First-principles data

Within r2SCAN, Sn3FeCa (#107) is found to have a reflectance at 450 nm of 58 %, a reflectance at 550 nm of 58 %, a reflectance at 633 nm of 57 % and a reflectance at 650 nm of 56 %.
Within r2SCAN, SrBa2Ge6 (#71) is found to have a reflectance at 450 nm of 41 %, a reflectance at 550 nm of 36 %, a reflectance at 633 nm of 36 % and a reflectance at 650 nm of 35 %.